DFT results

Compound; Symmetry; Theory; Optical dielectric constant calculated with r2SCAN
Cu2Rb2S4Zr; C2/m; DFT-r2SCAN; 7.16
GeO3Sr; P2_1/c; DFT-r2SCAN; 3.08